Simulation summary

Calculations on W3Ir2N in P4132 with r2SCAN yield a real part of the dielectric function at 633 nm of 9.2 and an imaginary part of the dielectric function at 633 nm of 36.
Calculations on tetragonal Ti₃Co₂Ag in #123 with r2SCAN yield a Ti 3d orbital occupancy per atom of 2.9, a barycentre of the filled part of the Ti 3d band referenced to the Fermi energy of -1.90 eV, a Co 3d orbital occupancy per atom of 7.8, a barycentre of the filled part of the Co 3d band referenced to the Fermi energy of -2.51 eV, an Ag 4d orbital occupancy per atom of 9.7 and a barycentre of the filled part of the Ag 4d band referenced to the Fermi energy of -5.32 eV.
Calculations on Cr4Se3S3 in R3 with r2SCAN yield a splitting between the top valence band and the next same-spin band of 0.00 eV.
Calculations on Cs3Dy3HfS8 in R-3m with HSE06 (remark: 4f levels left out) yield a calculated direct gap E_g^dir of 2.73 eV, a calculated band gap including spin-orbit coupling of 2.66 eV and a calculated lowest direct energy gap with spin–orbit effects of 2.66 eV.
With HSE06, we obtain for monoclinic NaMnBrF₂ in #11 a calculated energy gap of 4.89 eV.
With r2SCAN, we obtain for trigonal Ca₃Ni₂Cu₂As₄ in #164 an interband imaginary permittivity ε″ at 0.5 eV of 29, an interband imaginary permittivity ε″ at 0.75 eV of 11, an interband imaginary permittivity ε″ at 1 eV of 5.1, an interband imaginary permittivity ε″ at 1.25 eV of 14, an interband imaginary permittivity ε″ at 1.5 eV of 14 and an interband imaginary permittivity ε″ at 2 eV of 7.9.
Calculations on tetragonal FePd₄Cu₄ in #139 with r2SCAN yield an interband imaginary permittivity ε″ at 3 eV of 10 and an interband imaginary permittivity ε″ at 5 eV of 4.9.
With r²SCAN+rVV10, we obtain for trigonal GaAlSeS in #156 a K/μ of 1.70, a longitudinal wave velocity of 3.97 km s⁻¹, a shear wave velocity of 2.28 km s⁻¹, a mean acoustic wave velocity of 2.53 km s⁻¹, a Debye temperature θ_D of 264 K and a κ_L,min of 0.58 W/m-K.